At the DFT-HSE06 level, the (11-20) surface of HgCd2S2Se in P3m1 (8.4 Å film) shows a calculated bandgap of 2.13 eV.
According to DFT-PBEsol, the (11$\bar{2}$0) facet of CHfNZr in R3m, #160 (6.5 Å film) has an average DOS within approximately ±0.2 eV of the Fermi level of 0.483 states/eV per atom.
According to DFT (LDA), a neutral Na vacancy (next to 4 Bi and 4 Na) in Na3Bi in Fm-3m (32-atom cell) (remark: doubtful) has a total spin moment m$_{s}$ of the cell of 0.000 μB and a largest local magnetic moment (spin contribution) of 0.000 μB.
At the DFT-PBE level, the (100) facet of AsGa$_{5}$Sb$_{4}$ in Imm2, #44 (4.3 Å film) shows a surface energy σ of 0.37 J/m^2.
According to optB88-vdW, a free-standing 2D crystal of BiS$_{3}$Sb in P2$_{1}$/m, #11 (1 layer) has a conduction band minimum below the vacuum level of 5.45 eV.
At the DFT-PBEsol level, a thin (0001)-oriented layer of Al$_{2}$O$_{3}$ (about 9 Å thick, with Sc for the outermost Al) shows an IP of 3.01 eV.
According to PBE0@PBE, O$_{6}$TeW in R$\bar{3}$, #148 (under +1% of biaxial strain in the (0001) plane (on the ordered crystal's own axes)) has a calculated largest gap near E$_{F}$ of 3.699 eV and a calculated E$_{gap}$ (HOMO-LUMO) of 3.699 eV.
At the DFT-PBEsol level, cubic Heusler Mn3Ge in Fm-3m (remark: doubtful) shows an a-axis lattice constant of 5.685 angstrom, a ρ of 8.585 g/cc, a ⟨d$_{NN}$⟩ of 2.462 angstrom and a min. internuclear distance of 2.462 angstrom.
According to MACE-MPA-0 (machine-learned potential), the (110) facet of AgTi$_{2}$Zn in P4/mmm, #123 (4.0 Å film) has a surface energy σ of 1.36 J/m^2.
At the SevenNet-0 (machine-learned potential) level, cubic antiperovskite Ca3GeO in Pm-3m shows a Voigt–Reuss–Hill shear modulus of 32.97 GPa, an E$_{VRH}$ of 83.23 GPa, an elastic stiffness constant C$_{11}$ of 101.7 GPa, an elastic stiffness constant C$_{12}$ of 36.58 GPa, an elastic stiffness constant C$_{44}$ of 33.24 GPa and a Poisson's ratio (Hill) of 0.262.
According to DFT-PBEsol, substitutional As on the S site (site 4 of 4) in HfS$_{4}$Sn in P3m1, #156 (6.25% As) has a calculated largest gap near E$_{F}$ of 0.515 eV and a calculated E$_{gap}$ (HOMO-LUMO) of 0.000 eV.
At the DFT (LDA) level, Al$_{3}$GaN$_{4}$ in Cm, #8 shows a V/N of 10.5 A^3/atom.